First-principles data

Within PBEsol ΔSCF on r2SCAN+rVV10 geometries, a surface Ni atom (bonded to 5 Si, and to Cr of the adsorbate; 0.1 Å above the adsorbate-free surface's top heavy atom) beside reacted Cr(CO)6 (split into C5CrO5 (on Ni and Si) and CO (on Ni)) on bare NiSi (010) substrate (Pnma axes, b < a, c) (coverage 0.89 × 10¹⁴ cm⁻²) (remark: its lab check passed, but had no case like this; the thin slab distorts; the surface is metastable, as it has a lower form; its calibration, in a metal, may not carry over; other products may be lower) is found to have a core-level Ni 2p3/2 binding energy (from the Fermi level, calibrated to one measured line) of 852.96 eV. Within PBEsol ΔSCF on r2SCAN+rVV10 geometries, a surface Ni atom (bonded to 6 Al and 4 Ni, and to Mo of the adsorbate; 0.2 Å below the adsorbate-free surface's top heavy atom) beside intact adsorbed MoOCl4 on pristine NiAl(110) (coverage 1.08 × 10¹⁴ cm⁻²) (remark: its lab check passed, but had no case like this; may be in another magnetic state; at best metastable, as a reacted form is lower) is found to have a core-level Ni 2p3/2 binding energy (from the Fermi level, calibrated to one measured line) of 852.82 eV and a core-level Ni 2p3/2 binding-energy shift (relative to the substrate's own line) of -0.05 eV.